At the GGA-PBEsol level, ZrAuAl (P6₃/mmc, hexagonal) (uniaxial strain ε = -3% along [11-20]) shows a minimum optical phonon frequency ω_min at the Γ point (imaginary modes negative) of -103.0 cm-1.
According to HSE, SrHfN2 (P4/nmm) has a calculated E_g^dir of 2.651 eV.
At the GGA-PBEsol level, Cd₂Zn₃S₂Se₃ (Imm2, orthorhombic) (remark: without LO-TO splitting) shows a highest-frequency Γ mode without LO–TO splitting of 297 cm-1.
According to HISS, Si₃C (P6₃mc, hexagonal) has an electronic density of states near the Fermi level (within about 0.2 eV) of 0.050 states/eV per atom.
At the vdW-DF-cx level, ScCoNi₂B₂ (Cccm, orthorhombic) shows an electronic density of states near the Fermi level (within about 0.4 eV) of 0.458 states/eV per atom.
At the GGA-PBEsol level, Na2LiTaSSe3 (Cm) shows a polycrystalline transverse sound velocity of 1.163 km/s and a Debye temperature from elastic constants of 115.0 K.
According to r²SCAN, CdCo3O4 (R3m) (remark: not the ground state) has a largest single-site spin moment (m_max) of 2.526 μ_B.
At the GGA-PBEsol level, Co₄HfNbSi₄ (Cmmm, orthorhombic) shows a volume of 13 A^3/atom.
According to HSE, Cd₃In (Pm-3m, cubic) has a volume of 23 A^3/atom.
At the GGA-PBEsol level, ScY₂P (R-3m, rhombohedral) shows a Debye temperature from elastic constants of 277.2 K.
According to r2SCAN+D3(BJ), Zr₃S₅Te (P3m1, trigonal) (uniaxial strain ε = -1.5% along [11-20]) has a volume of 24 A^3/atom.
At the r²SCAN level, GaBNP (P3m1) (-3% biaxial strain in the (10-10) plane) shows a volume of 11 A^3/atom.
At the SevenNet-l3i5 (machine-learned potential) level, BeHgCd2S4 (R3m) shows a polycrystalline shear modulus in the Voigt-Reuss-Hill approximation of 7.25 GPa, an isotropic Young's modulus in the Voigt–Reuss–Hill (VRH) scheme of 20.86 GPa, a c11 of 59.55 GPa, a c12 of 55.73 GPa, a c13 of 42.23 GPa and a c33 of 116.7 GPa.
At the HSE level, AgCuSb (F-43m) shows a B_0 of 80 GPa.
According to HSE06+D3(BJ), HgSe (mercury(II) selenide) (C2, monoclinic) has a calculated E_gap of 1.5 eV. Experiment gives HgSe (F-43m) a band gap of 0.0 eV (zero-gap material).
At the DFT-LDA level, MgTiAuZn (F-43m, cubic) (lattice fixed to that of MgZrAuZn) shows an electronic density of states near the Fermi level (within about 0.2 eV) of 0.570 states/eV per atom and a ⟨v_F⟩ of 3.740 10⁵ m/s.
According to DFT-LDA, AgAlS₂ (silver thioaluminate) (P3m1, trigonal) (+1% biaxial strain parallel to (10-10)) has an E(ε) − E(0) of 2.073 meV per atom and a mean in-plane stress (negative in compression) of 1.886 GPa.
At the rSCAN level, Zr2Hf3Ir (R-3m) (remark: doubtful: it includes the strain energy of another functional's geometry) shows an enthalpy of formation of -0.4 eV atom⁻¹.
According to r²SCAN, SrAg2P (I-4m2) has a product of resistivity and electron mean free path in the ab plane of 23.28 10⁻¹⁶ Ω m² and a (ρλ)_c of 16.04 10⁻¹⁶ Ω m².
At the MACE-MPA-0 (machine-learned potential) level, Ti₆PtSn₂ (P-62m, hexagonal) shows an enthalpy of formation of -0.4 eV atom⁻¹.
At the GGA-PBEsol level, manganese aluminium boride MAB phase (uniaxial strain ε = +2% along [100]) shows a minimum optical phonon frequency ω_min at the Γ point (imaginary modes negative) of 222.2 cm-1.
At the r2SCAN+D4+SOC level, BeZn₄SSe₄ (R3m, rhombohedral) shows an enthalpy of formation of -0.9 eV atom⁻¹.
According to AM05, NbTaW₂Si₂ (Fmm2, orthorhombic) has an enthalpy of formation of -0.4 eV atom⁻¹.
At the GGA-PBEsol level, Zn₆S₃Se₂Te (P3m1, trigonal) (+1.5% biaxial strain parallel to (0001)) shows a calculated E_gap of 0.3 eV.